- R8 Ge (R-3, rhombohedral), (11-20) face, 7.4 Å film, hydrogen-capped: DFT-PBEsol ionization potential 4.57 eV
- wurtzite LiI, (10-10) face, 15.8 Å film: TPSS ionization potential 6.65 eV [expt.: LiI (Fm-3m): ionisation energy 7.3 eV (photoemission threshold)]
- PbIBr, 2D slab: r2SCAN+rVV10 ionization potential 6.75 eV
- PbSiAs2 (R3m, rhombohedral), 2D slab, 1 layer: DFT (LDA) (remark: doubtful) ionization potential 3.91 eV
- t-ZrO2, (1 0 0) face, 9.0 Å film: HSE06@PBE ionization potential 6.27 eV
- cubic RbBH4 (F-43m, cubic), (0 0 1) face, 13.9 Å film: DFT-r2SCAN ionization potential 6.86 eV
- Mg4Se3Te (Cm, monoclinic), (0 1 0) face, 6.5 Å film: HSE06+D3(BJ) ionization potential 6.53 eV
- TiWAsP (Imm2, orthorhombic), (0 1 0) face, 6.6 Å film: DFT-PBEsol ionization potential 4.64 eV
- barium yttrium niobium oxide Ba2YNbO6, thin (110)-oriented layer, about 9 Å thick: DFT-r2SCAN ionization potential 5.50 eV
- B1 YN, (1 1 0) face, 3.5 Å film: SCAN ionization potential 2.76 eV
- 4H-SiC, (10-10) face, 10.7 Å film, hydrogen-capped: HSE06@PBE ionization potential 5.58 eV
- Ta2O5 (C2/m), (001) surface, 6.9 Å film: DFT-PBEsol ionization potential 6.19 eV
- AlN (F-43m), (110) surface, 4.7 Å film: SCAN ionization potential 5.39 eV [expt.: AlN (P63mc): ionisation energy 9.5 eV (air-exposed epitaxial film, unchanged after sputter and anneal, synchrotron ARUPS)]
- magnesium zinc sulfide MgZn2S3 (Cc, monoclinic), (0 1 0) face, 5.7 Å film: DFT (LDA) ionization potential 6.00 eV
- Pb5Se3Te2 (C2/m, monoclinic), (1 0 0) face, 12.7 Å film: DFT (LDA) ionization potential 5.04 eV
- magnesium zinc oxide MgZnO2 (R-3m, rhombohedral), (11-20) face, 4.5 Å film: DFT-PBE ionization potential 4.34 eV